First-principles data

IrCoPbO6 (P-31m)
functional: PBEsol
remark: doubtful
energy relative to the P312 order: 48.09 meV/atom